Calculated properties

Formula	Symmetry	System	Functional	Result
trigonal ordered MgSe<sub>0.5</sub>Te<sub>0.5</sub>	No. 156	-	r2SCAN	mean atomic volume 29.8 Å^3/atom
MgIn2Ga2	P4/mbm	(100) surface, 3.6 Å film	r2SCAN	calculated band-gap energy 0.00 eV
PdAu2In	P4/mmm	Pt substituting for Au, 1 in 16	PBEsol	density of states within about 0.4 eV of the Fermi energy 0.399 states/eV per atom
trigonal In<sub>2</sub>Ga<sub>2</sub>AsSb<sub>3</sub>(11-20) slab	No. 156	6.6 Å film	LDA	CBM depth below vacuum 4.54 eV